Calculated properties

According to r2SCAN+rVV10, AuAsSe [Cm, monoclinic] has a selenium 4p occupation number per atom of 4.4 and an occupied Se 4p band centre relative to E_F of -4.04 eV.